formula & system & method & remark & reaction energy (from the separated reactants to the adsorbed products) [eV] & reaction energy (from the separated reactants to the separated products) [eV] & desorption energy of the gaseous product [eV] \\
\hline
amorphous HfO$_2$ with 6.7×10¹⁴ OH/cm² & reaction CHO2* + H2O → HCOOH + OH* at a full inhibitor layer of HCOOH (bound by HCOOH + OH* → CHO2* + H2O; 6.7 per nm²), surface cell area 1.19 nm² & optB88-vdW//r²SCAN+rVV10 & r2SCAN+rVV10 missed its lab check on layers' densities and losses; one patch of a glass that a learned potential made & -0.27 & 0.51 & 0.78 \\